Simulation summary

P-6m2 NbN(10-12) on I-42m Cu2ZnSiTe4(001) by r²SCAN+rVV10 (remark: this method failed a lab check: work of separation) → work of separation W_sep 2.48 J/m2